Computed values

Q: What does AFQMC on cohesion (with the RPA's size correction) give for CdIn2GeN4 (I-42m, no. 121)?
A: The cohesive energy from auxiliary-field quantum Monte Carlo is 3.82 eV per atom and the correlation fraction of the cohesive energy (E_coh^corr/E_coh) is 57.2 %.

Task: estimate the AFQMC on cohesion (with the RPA's size correction) result for Cs3AsS4 (I-43m, no. 217).
Answer: cohesive energy from auxiliary-field quantum Monte Carlo 3.21 eV per atom and correlation fraction of the cohesive energy (E_coh^corr/E_coh) 44 %

Task: estimate the AFQMC on cohesion (with the RPA's size correction) result for InAlTe3 (Cm, no. 8).
Answer: cohesive energy from auxiliary-field quantum Monte Carlo 3.16 eV per atom and correlation fraction of the cohesive energy (E_coh^corr/E_coh) 46.3 %

Q: What does AFQMC on cohesion (with the RPA's size correction) give for chalcopyrite ZnSiAs2 (I-42d, no. 122)?
A: The cohesive energy from auxiliary-field quantum Monte Carlo is 3.27 eV per atom and the correlation fraction of the cohesive energy (E_coh^corr/E_coh) is 51 %.

Task: estimate the AFQMC on cohesion (with the RPA's size correction) result for RbNaS (P4/nmm, no. 129).
Answer: cohesive energy from auxiliary-field quantum Monte Carlo 2.92 eV per atom and correlation fraction of the cohesive energy (E_coh^corr/E_coh) 35 %

Task: estimate the AFQMC on cohesion (with the RPA's size correction) result for Na2CN2 (C2/m, no. 12).
Answer: cohesive energy from auxiliary-field quantum Monte Carlo 4.426 eV per atom and correlation fraction of the cohesive energy (E_coh^corr/E_coh) 41 %

Task: estimate the AFQMC on cohesion (with the RPA's size correction) result for chalcopyrite-type NaPN2.
Answer: cohesive energy from auxiliary-field quantum Monte Carlo 4.34 eV per atom and correlation fraction of the cohesive energy (E_coh^corr/E_coh) 48 %

Q: What does AFQMC on cohesion (with the RPA's size correction) give for Sr3CaS4 (Cmmm)?
A: The cohesive energy from auxiliary-field quantum Monte Carlo is 4.83 eV per atom and the correlation fraction of the cohesive energy (E_coh^corr/E_coh) is 27 %.

Task: estimate the AFQMC on cohesion (with the RPA's size correction) result for Li2SiO3 (Cmc21, no. 36).
Answer: cohesive energy from auxiliary-field quantum Monte Carlo 5.50 eV per atom and correlation fraction of the cohesive energy (E_coh^corr/E_coh) 30 %

Task: estimate the AFQMC on cohesion (with the RPA's size correction) result for cristobalite-like GeSe2 (I-42d, no. 122).
Answer: cohesive energy from auxiliary-field quantum Monte Carlo 3.39 eV per atom and correlation fraction of the cohesive energy (E_coh^corr/E_coh) 52.3 %
As measured, GeSe2 (phase not stated) has a cohesive energy of 3.14 eV per atom (heats of formation).

Task: estimate the AFQMC on cohesion (with the RPA's size correction) result for LiYO2 (P4/nmm, no. 129).
Answer: cohesive energy from auxiliary-field quantum Monte Carlo 5.91 eV per atom and correlation fraction of the cohesive energy (E_coh^corr/E_coh) 31 %

Q: What does AFQMC on cohesion (with the RPA's size correction) give for RuSi4P4 (P1, no. 1)?
A: The cohesive energy from auxiliary-field quantum Monte Carlo is 4.839 eV per atom and the correlation fraction of the cohesive energy (E_coh^corr/E_coh) is 54 %.

Q: What does AFQMC on cohesion (with the RPA's size correction) give for α-AlF3 (R-3c, no. 167)?
A: The cohesive energy from auxiliary-field quantum Monte Carlo is 5.43 eV per atom and the correlation fraction of the cohesive energy (E_coh^corr/E_coh) is 23 %.
Experimentally, AlF3 (R-3c) has a cohesive energy of 510 kcal/mol (298 K).

Q: What does AFQMC on cohesion (with the RPA's size correction) give for rhombohedral CdSnO3?
A: The cohesive energy from auxiliary-field quantum Monte Carlo is 4.23 eV per atom and the correlation fraction of the cohesive energy (E_coh^corr/E_coh) is 47 %.

Q: What does AFQMC on cohesion (with the RPA's size correction) give for BaPbO2 (C2/c)?
A: The cohesive energy from auxiliary-field quantum Monte Carlo is 4.721 eV per atom and the correlation fraction of the cohesive energy (E_coh^corr/E_coh) is 48 %.

Q: What does AFQMC on cohesion (with the RPA's size correction) give for Rb2Ba2O3 (R-3m)?
A: The cohesive energy from auxiliary-field quantum Monte Carlo is 3.95 eV per atom and the correlation fraction of the cohesive energy (E_coh^corr/E_coh) is 46.5 %.

Task: estimate the AFQMC on cohesion (with the RPA's size correction) result for ZrSnO4 (P2/c, no. 13).
Answer: cohesive energy from auxiliary-field quantum Monte Carlo 6.24 eV per atom and correlation fraction of the cohesive energy (E_coh^corr/E_coh) 37 %

Task: estimate the AFQMC on cohesion (with the RPA's size correction) result for KAg2Cl3 (P-3m1).
Answer: cohesive energy from auxiliary-field quantum Monte Carlo 2.95 eV per atom and correlation fraction of the cohesive energy (E_coh^corr/E_coh) 34 %

Q: What does AFQMC on cohesion (with the RPA's size correction) give for ZnBe3Te4 (I-42m, no. 121)?
A: The cohesive energy from auxiliary-field quantum Monte Carlo is 3.208 eV per atom and the correlation fraction of the cohesive energy (E_coh^corr/E_coh) is 36 %.

Task: estimate the AFQMC on cohesion (with the RPA's size correction) result for Mg2Sn2As3P (C2, no. 5).
Answer: cohesive energy from auxiliary-field quantum Monte Carlo 3.195 eV per atom and correlation fraction of the cohesive energy (E_coh^corr/E_coh) 48 %

Task: estimate the AFQMC on cohesion (with the RPA's size correction) result for tetrarooseveltite (BiAsO4).
Answer: cohesive energy from auxiliary-field quantum Monte Carlo 4.27 eV per atom and correlation fraction of the cohesive energy (E_coh^corr/E_coh) 59.8 %

Task: estimate the AFQMC on cohesion (with the RPA's size correction) result for Bi2O2(SO3) (P1, no. 1).
Answer: cohesive energy from auxiliary-field quantum Monte Carlo 4.00 eV per atom and correlation fraction of the cohesive energy (E_coh^corr/E_coh) 62 %

Q: What does AFQMC on cohesion (with the RPA's size correction) give for BaMgO2 (P3121, no. 152)?
A: The cohesive energy from auxiliary-field quantum Monte Carlo is 5.081 eV per atom and the correlation fraction of the cohesive energy (E_coh^corr/E_coh) is 35 %.

Q: What does AFQMC on cohesion (with the RPA's size correction) give for MgCdSi2P4 (I-4, no. 82)?
A: The cohesive energy from auxiliary-field quantum Monte Carlo is 3.69 eV per atom and the correlation fraction of the cohesive energy (E_coh^corr/E_coh) is 45 %.

Q: What does AFQMC on cohesion (with the RPA's size correction) give for Ca2Mg(BO3)2 (C2/m, no. 12)?
A: The cohesive energy from auxiliary-field quantum Monte Carlo is 6.17 eV per atom and the correlation fraction of the cohesive energy (E_coh^corr/E_coh) is 28 %.

Task: estimate the AFQMC on cohesion (with the RPA's size correction) result for MgGaAlSe4 (I-4, no. 82).
Answer: cohesive energy from auxiliary-field quantum Monte Carlo 3.72 eV per atom and correlation fraction of the cohesive energy (E_coh^corr/E_coh) 36.2 %

Task: estimate the AFQMC on cohesion (with the RPA's size correction) result for Na2SiP2 (Ibam).
Answer: cohesive energy from auxiliary-field quantum Monte Carlo 3.302 eV per atom and correlation fraction of the cohesive energy (E_coh^corr/E_coh) 45 %

Task: estimate the AFQMC on cohesion (with the RPA's size correction) result for defect chalcopyrite ZnAl2Te4.
Answer: cohesive energy from auxiliary-field quantum Monte Carlo 3.167 eV per atom and correlation fraction of the cohesive energy (E_coh^corr/E_coh) 43 %

Task: estimate the AFQMC on cohesion (with the RPA's size correction) result for BaZnOS (Cmcm, no. 63).
Answer: cohesive energy from auxiliary-field quantum Monte Carlo 4.331 eV per atom and correlation fraction of the cohesive energy (E_coh^corr/E_coh) 36 %